Simulation summary

RPBE//rev-vdW-DF2 predicts that the reaction Ru(acac)3* → Ru(CH3C(O)CHC(CH2)O)(acac)2* + H* on Ru(0001) precovered with 5.0 H per nm² (1.59 nm² cell, acac: acetylacetonate) (remark: the search may have missed a lower arrangement of the layer; any barrier to entering the layer is left out) has an apparent activation energy relative to the gas-phase reactant of 1.61 eV.

rev-vdW-DF2 gives the reaction CH3OH* → CH3* + OH* on Mo(110) precovered with 10.7 F per nm² (1.12 nm² cell) (remark: this method missed its lab check on clean surfaces' barriers; the layer has a lower arrangement that the search missed; counts from the reactant's rearranged layer; the top may be too high, as its layer is in a higher form than the reactant's; any barrier to entering the layer is left out) an apparent activation energy relative to the gas-phase reactant of 0.22 eV.

RPBE//rev-vdW-DF2 gives ZnCl$_2$* → ZnCl* + Cl* on Rh(111) precovered with 11.9 Zn/nm² (cell cross-section 1.01 nm^2) (remark: the surface itself rearranges) an apparent activation energy relative to the gas-phase reactant of -1.73 eV.

RPBE//rev-vdW-DF2 predicts that the reaction Ir(acac)3* → Ir(CH3C(O)CC(CH3)O)(acac)2* + H* on Ir(111) precovered with 3.7 NH per nm² (1.61 nm² cell, acac: acetylacetonate) (remark: the layer rearranges into a higher form than its reference, and a lower one may exist; the search may have missed a lower arrangement of the layer; any barrier to entering the layer is left out) has an apparent activation energy relative to the gas-phase reactant of 3.42 eV.